Simulation summary

r2SCAN+D3 run on EuIrGe3 (europium iridium germanide) (No. 107) finished: elastic constant C33 = 182 GPa, elastic constant C44 = 45.5 GPa, elastic constant C66 = 47.3 GPa
HSE06+D3 run on γ-CuBr finished: elastic constant C33 = 57.7 GPa, elastic constant C44 = 15.9 GPa, elastic constant C66 = 15.9 GPa; vs lab value: C44 = 14.7 GPa
AM05 run on corundum-type Ti2O3 (R-3c) finished: elastic constant C33 = 330 GPa, elastic constant C44 = 96.7 GPa, elastic constant C66 = 87.5 GPa
LDA run on permingeatite (Cu3SbSe4) finished: elastic constant C33 = 94.7 GPa, elastic constant C44 = 32.5 GPa, elastic constant C66 = 29.3 GPa
PBE run on andradite (Ca3Fe2Si3O12) finished: elastic constant C33 = 241 GPa, elastic constant C44 = 71.4 GPa, elastic constant C66 = 71.4 GPa; vs lab value: C44 = 85 GPa (andradite, garnet, single crystal, 298 K, 96 mol% andradite)
vdW-DF2 run on antifluorite Mg2Si finished: elastic constant C33 = 109 GPa, elastic constant C44 = 42.2 GPa, elastic constant C66 = 42.2 GPa; vs lab value: C44 = 46.4 GPa (300 K)
HSE06 run on zinc-blende AlSb finished: elastic constant C33 = 87.1 GPa, elastic constant C44 = 41.8 GPa, elastic constant C66 = 41.8 GPa; vs lab value: C44 = 40.8 GPa (cubic)
OFR2 run on ErPdSb (F-43m) finished: elastic constant C33 = 166 GPa, elastic constant C44 = 54.3 GPa, elastic constant C66 = 54.3 GPa
revPBE run on Fe4O5 (iron oxide) (No. 63) finished: elastic constant C33 = 207 GPa, elastic constant C44 = 53.7 GPa, elastic constant C66 = 53.6 GPa
vdW-DF3-opt2 run on fcc Ca (No. 225) finished: elastic constant C33 = 22.4 GPa, elastic constant C44 = 10.9 GPa, elastic constant C66 = 10.9 GPa; vs lab value: C44 = 16.3 GPa (fcc, single crystal, 295 K)
OFR2 run on cubic CaF2 finished: elastic constant C33 = 172 GPa, elastic constant C44 = 35.5 GPa, elastic constant C66 = 35.5 GPa; vs lab value: C44 = 33.7 GPa (single crystal, 298 K, adiabatic), C66 = 33.8 GPa (fluorite, single crystal)
revTPSS run on c-Hf3N4 finished: elastic constant C33 = 473 GPa, elastic constant C44 = 152 GPa, elastic constant C66 = 152 GPa